Calculated properties

Compound & Symmetry & Method & Elastic stiffness coefficient c$_{33}$ [GPa] & Elastic stiffness coefficient c$_{44}$ [GPa] & Elastic stiffness coefficient c$_{66}$ [GPa] & measured \\
\hline
DyVO4 & I41/amd & r2SCAN+rVV10 & 338 & 50.3 & 17.1 & C66 = 15 GPa (tetragonal I4_1/amd, 298 K, Brillouin scattering) \\
Y-123 (Cu$_{3}$YBa$_{2}$O$_{7}$) & - & r2SCAN+rVV10 & 180 & 60.5 & 100 & - \\
fcc Ca & Fm-3m & vdW-DF3-opt2 & 22.4 & 10.9 & 10.9 & C44 = 16.3 GPa (fcc, single crystal, 295 K) \\
orthorhombic ScSmO$_{3}$ & Pnma, no. 62 & DFT (PBEsol) & 291 & 84.4 & 104 & - \\
orthorhombic perovskite ScNdO$_{3}$ & - & LAK & 291 & 90.6 & 105 & - \\
half-Heusler SnNiZr & - & r2SCAN+rVV10 & 264 & 74.9 & 74.9 & - \\
skutterudite Os$_{4}$CeP$_{12}$ & - & r2SCAN+D4 & 375 & 131 & 131 & - \\
CoP & Pnma & vdW-DF2 & 208 & 75.0 & 73.4 & - \\
YCrO4 & I41/amd & DFT-LDA & 334 & 47.1 & 13.8 & - \\
spinel Ga$_{2}$ZnO$_{4}$ & Fd$\bar{3}$m, no. 227 & BLYP & 219 & 106 & 106 & - \\
C15 Al$_{2}$Ca & Fd$\bar{3}$m, no. 227 & rev-vdW-DF2 & 116 & 41.2 & 41.2 & - \\
BaV2O6·H2O & P212121 & vdW-DF3-opt2 & 35.0 & 15.9 & 26.6 & - \\